Calculated properties

formula	symmetry	system	theory	remark	result
SbTe3Se2	Pm	-	PBEsol	doubtful: the cell and its end members may not have kept one structure	energy relative to the composition-weighted average of SbTe<sub>5</sub> and SbSe<sub>5</sub> in their P2/m forms -26.01 meV per atom
Ag3Pt	I4/mmm	-	PBEsol	-	atomic volume 16 Å^3/atom
SiGe	Pmma	at 2 GPa	PBEsol+SOC	-	calculated lowest direct bandgap 0.409 eV
Cs2Na3H5	C2/m	-	r2SCAN	-	total (electronic + ionic) dielectric constant 12